Computed values

Formula & Symmetry & System & Method & Bond length Si-In (at the defect, 64-site cell, one k-point) [Å] & Net spin moment [μB] \\
\hline
diamond cubic Si & Fd-3m & In_Si-Si_i, +1 charge state, C_3v configuration & DFT-r2SCAN & 2.501 & 0 \\